With r²SCAN on r²SCAN+rVV10 geometries, we obtain for the reaction Si-C + HBr → Si-Br + H-C of one molecule with one Si-C bond in Si32C16O48H32 model of organosilicate glass (SiCOH) in which one bridge in four is CH2 (at one 1.85 Å bond picked as typical, with the attacked Si bonded to 2 O and 2 C, and the leaving C to 2 H and 2 Si at angles of 110°, 110° and 111° to the bond) (remark: barely checked against measurements; the glass is a bond-switching model; probably about 0.2 eV too low, to judge by coupled cluster on molecules) a transition-state energy (relative to the free gas and the empty glass) of 1.66 eV and an activation barrier (from the molecule's lowest state beside the bond) of 1.91 eV.